Computed values

amorphous SiO₂ with 4.1 OH per 100 Å² of surface, (dimethylamino)dimethyl(3,3,3-trifluoropropyl)silane adsorbed, cell footprint 1.45 nm²
functional: transition-state theory on ωB97M-V//r2SCAN+rVV10
remark: not checked against measurements; one patch of a glass that a learned potential made; the slab has a lower form
Arrhenius E_des for intact molecular desorption at 250 °C: 1.04 eV
log10 of the rate coefficient for molecular desorption in s⁻¹ at 150 °C: 7.1
log10 of the rate coefficient for molecular desorption in s⁻¹ at 250 °C: 9.5
log10 of the rate coefficient for molecular desorption in s⁻¹ at 350 °C: 11.1
log10 of the rate coefficient for molecular desorption in s⁻¹ at 450 °C: 12.2